Calculated properties

When the (1 0 1) surface plane of iron indium sulfide (FeIn2S4) (I-42m, #121) (4.9 Å thick layer) is calculated with DFT-PBEsol, the density of states within about 0.2 eV of the Fermi level is 0.595 states/eV per atom, the spin polarisation near the Fermi level is -100 % and the largest spin moment on one atom is 3.091 μB.
When the (100) surface of HfIr8 (I4/mmm) (8.2 Å film) is calculated with r²SCAN+SOC, the density of states within about 0.2 eV of the Fermi level is 1.193 states/eV per atom.
We ran MACE-MPA-0 (machine-learned potential) on a neutral Pt antisite on the Ag site (8-fold site) in PtAg3F7 (Cm, #8) (33-atom supercell, referenced to the pure elements) and found that its defect formation energy is 2.5 eV.
We ran DFT-r2SCAN on the neutral Sr vacancy in SnIr4Sr2Sb3 (P-4m2, #115) (30-atom supercell, referenced to the pure elements) and found that its defect formation energy is 3.7 eV.